Calculated properties

## hydroxylated monoclinic HfO2(-111), with 2.3 terminal OH and 2.3 bridging OH per nm², C atom (bonded to N and 2 C; C-N 1.35 Å, C-C 1.40 to 1.41 Å) of intact adsorbed benzotriazole, coverage 0.76 per nm²
HSE06 ΔSCF on r2SCAN+rVV10 geometries results
remark: its lab check passed, but had no case like this
C 1s XPS peak position on a binding-energy scale zeroed at the adsorbate-free surface's vacuum level and calibrated with one measured line: 291.44 eV

## β-silicon nitride, native nitrogen interstitial, spin magnetic moments of 0 and 1 μB in charge states +1 and 0, respectively
HSE06 + one-dimensional multiphonon theory results
remark: other routes probably dominate; such values missed their lab check badly, and real capture can be far faster
direct non-radiative multiphonon capture cross-section for holes at room temperature, defect initially in charge state 0: 2.7e-17 cm²
direct non-radiative multiphonon capture cross-section for holes at 150 K, defect initially in charge state 0: 3.8e-17 cm²
direct non-radiative multiphonon capture cross-section for holes at 450 K, defect initially in charge state 0: 2.1e-17 cm²
C_p (300 K, direct multiphonon capture, defect charge q = 0 before capture): 3.1e-10 cm³/s
thermal activation energy of σ_p near 300 K, hole capture by the defect in charge state 0: -0.01 eV

## amorphous InGaZnO4, In atom (neighbours O at 2.10, 2.14, 2.20, 2.28, 2.29 and 2.32 Å; nearest metal Zn at 3.01 Å; 3.93 Å from the defect) at an O vacancy (charge +1; the missing O was bonded to 1 In, 1 Ga and 2 Zn; nearest metals Ga at 1.9 Å, Zn at 2.3 Å, In at 2.4 Å, Zn at 2.4 Å and In at 3.6 Å)
HSE06 on r2SCAN geometries results
remark: a learned potential made the glass; it may ionize in a larger cell; this form is never the stable one in HSE06
integrated s spin density within the atom's PAW sphere: 0.003 electrons
p-orbital spin population in the atom's PAW sphere: 0.001 electrons
atomic d spin population ρ_d within the PAW radius: 0.000 electrons

## sinoite (disilicon dinitride oxide), boron-on-silicon substitution, charge -1, atom: O with 1 B at 1.48 Å and 1 Si at 1.60 Å, 1.5 Å from the defect
DFT-r2SCAN results
QTAIM atomic charge of O in the ground state: -1.62 e
O Bader charge variation ΔQ with respect to the perfect lattice: 0.02 e

## Ge(100)-(2×1), with one H on each dimer atom, etch step (*Ge)2(*GeH)GeH + H2O(g) → (*Ge)2GeH(OH) + *GeH2 (H2O breaking the Ge-Ge dimer bond), 1.28 nm² cell
transition-state theory on HSE06-D3(BJ)//r2SCAN+rVV10 with a ωB97M-V cluster correction results
remark: r2SCAN+rVV10 missed its lab check on barriers
log10 of the reaction rate per free site in s⁻¹ from the gas phase at 1 Torr and 25 °C: -18.7
log10 of the reaction rate per free site in s⁻¹ from the gas phase at 1 Torr and 250 °C: -9.3
log10 of the reaction rate per free site in s⁻¹ from the gas phase at 1 Torr and 600 °C: -4.1
log10(k/s⁻¹) for barrier crossing from the adsorbed state at 25 °C: -12.0

## dissociation of MgHCl into MgCl and H in the gas phase
ωB97M-V//ωB97X-D3(BJ) results
remark: not checked against measurements
bond dissociation energy (BDE) at 0 K: 3.04 eV

## P + Se system (two neutral atoms in free space), lowest potential curve found, separated-atom asymptote set to zero
scalar-relativistic LDA results
remark: not checked against measurements
pair potential V(r) at r = 0.2 Å: 9595.9 eV
pair potential V(r) at r = 0.25 Å: 5955.4 eV
pair potential V(r) at r = 0.3 Å: 3854.9 eV
pair potential V(r) at r = 0.35 Å: 2615.2 eV
pair potential V(r) at r = 0.4 Å: 1854.2 eV
pair potential V(r) at r = 0.45 Å: 1364.8 eV

## gas-phase dissociative electron attachment e⁻ + ZnHEt → ZnH⁻ + C2H5
ωB97M-V//ωB97X-D3(BJ) results
remark: not checked against measurements
thermochemical threshold E_th(0 K): 2.03 eV